{"compound": "gas-phase ion-pair formation e⁻ + BMe2(Me-amd) → BMe2⁺ + Me-amd⁻ + e⁻", "system": "Me-amd: N,N'-dimethylacetamidinato", "method": "CCSD(T)//ωB97X-D3(BJ)", "remark": "not checked against measurements", "minimum energy thermochemically required for the reaction at 0 K [eV]": 9.48}